LiSi2As3 [Imm2]
functional: PET-MAD-S 1.6 (machine-learned potential)
isotropic shear modulus μ (Hill approximation): 29.78 GPa
Young's modulus (Voigt–Reuss–Hill average): 74.98 GPa
ν (Hill average): 0.259
longitudinal wave velocity of the polycrystalline aggregate: 4.978 km/s
transverse wave speed cT in a polycrystalline solid: 2.839 km/s
elastic Debye temperature θD: 337.5 K

MgBePb2P4 [No. 82]
functional: PET-OMat-S (machine-learned potential)
isotropic shear modulus μ (Hill approximation): 29.26 GPa
Young's modulus (Voigt–Reuss–Hill average): 74.83 GPa
elastic modulus C11: 78.89 GPa
elastic modulus C12: 43.83 GPa
elastic modulus C13: 43.47 GPa
elastic modulus C33: 88.56 GPa

Al2SeSTe [No. 9]
functional: SevenNet-0 (machine-learned potential)
isotropic shear modulus μ (Hill approximation): 13.51 GPa
Young's modulus (Voigt–Reuss–Hill average): 33.04 GPa
highest Γ-point phonon frequency of the simulation cell: 421.9 cm⁻¹
ν (Hill average): 0.223
longitudinal wave velocity of the polycrystalline aggregate: 3.320 km/s
transverse wave speed cT in a polycrystalline solid: 1.982 km/s

Y2GeCl2 [R-3m]
functional: SevenNet-0+D3(BJ) (machine-learned potential)
isotropic shear modulus μ (Hill approximation): 10.35 GPa
Young's modulus (Voigt–Reuss–Hill average): 28.46 GPa
elastic modulus C11: 66.67 GPa
elastic modulus C12: 37.59 GPa
elastic modulus C13: 27.88 GPa
elastic modulus C33: 40.29 GPa